DFT (r2SCAN) predicts that the F_O defect in a-In-Ga-Zn-O with a cation ratio of In:Ga:Zn = 3:1:1 (O site, d(Ga–O) = 1.85, 1.95 Å and d(In–O) = 2.16 Å in the defect-free cell) (remark: a learned potential made the glass; not checked against measurements; one site in one model) has a Fermi level, counted upwards from the conduction band minimum, at which the ion takes two electrons and parts into a neutral O vacancy and a distant ion (charge +1) of 1.43 eV. HSE06 (relaxed in HSE06) predicts that low-density amorphous InGaZnO4 (5.53 g/cm³) with one O atom replaced by F (O site coordinated by one Zn (1.82 Å), one Ga (1.90 Å) and two In (2.21, 2.49 Å) in the pristine host) (remark: a learned potential made the glass; not checked against measurements; one site in one model) has a Fermi level, counted upwards from the conduction band minimum, at which the ion takes two electrons and parts into a neutral O vacancy and a distant ion (charge +1) of 0.25 eV. HSE06 (relaxed in HSE06) gives F on O's site in amorphous Ga-Zn oxide (Ga:Zn = 1:2) (at an O site originally bonded to Ga at 1.77 Å, Zn at 1.90 Å, Zn at 1.96 Å) (remark: a learned potential made the glass; not checked against measurements; one site in one model) a Fermi level, counted upwards from the conduction band minimum, at which the ion takes two electrons and parts into a neutral O vacancy and a distant ion (charge +1) of -0.09 eV. hybrid DFT (HSE06) gives Cl on O's site in amorphous In-Ga-Zn oxide (In:Ga:Zn = 1:3:6) (at an O site originally bonded to Ga at 1.82 Å, Ga at 1.83 Å, Zn at 1.98 Å) (remark: a learned potential made the glass; not checked against measurements; one site in one model; includes a lasting rearrangement of the glass) a Fermi level, counted upwards from the conduction band minimum, at which the ion takes two electrons and parts into a neutral O vacancy and a distant ion (charge +1) of -0.07 eV. DFT (r2SCAN) predicts that fluorine incorporated in place of oxygen in an amorphous In-Ga-O network (In-to-Ga ratio of 1 to 5) (O site, d(Ga–O) = 1.84, 1.87 Å and d(In–O) = 2.09 Å in the defect-free cell) (remark: a learned potential made the glass; not checked against measurements; one site in one model; includes a lasting rearrangement of the glass) has a Fermi level, counted upwards from the conduction band minimum, at which the ion takes two electrons and parts into a neutral O vacancy and a distant ion (charge +1) of 0.79 eV. HISS gives F on O's site in amorphous In-Ga-Zn oxide (In:Ga:Zn = 2:1:2) (at an O site originally bonded to Zn at 1.97 Å, In at 2.04 Å, In at 2.09 Å) (remark: a learned potential made the glass; not checked against measurements; one site in one model) a Fermi level, counted upwards from the conduction band minimum, at which the ion takes two electrons and parts into a neutral O vacancy and a distant ion (charge +1) of 0.78 eV. hybrid DFT (HSE06) predicts that F on O's site in amorphous In-Ga-Zn oxide (In:Ga:Zn = 4:1:1) (mean over sites) (remark: a learned potential made the glass; not checked against measurements; the sites that gave a value needn't be typical; some of the neutral vacancies are shallow in r2SCAN, and may ionise in a larger cell) has a Fermi level, counted upwards from the conduction band minimum, at which the ion takes two electrons and parts into a neutral O vacancy and a distant ion (charge +1) of 0.86 eV. DFT (r2SCAN) gives F on O's site in amorphous Ga2O3 (at an O site originally bonded to Ga at 1.81 Å, Ga at 1.87 Å, Ga at 1.92 Å) (remark: a learned potential made the glass; not checked against measurements; one site in one model) a Fermi level, counted upwards from the conduction band minimum, at which the ion takes two electrons and parts into a neutral O vacancy and a distant ion (charge +1) of 0.13 eV.